Simulation summary

Mg6GaSi (Amm2) / r2SCAN / unscreened plasma energy of free electrons 5.50 eV / least unscreened plasma energy over polarisations 4.90 eV / lowest plasmon 12.67 eV / plasmonic quality −ε1/ε2 at 633 nm 0.45 / sunlight absorbed by an opaque piece 27 % / daylight through a 10 nm film 13 %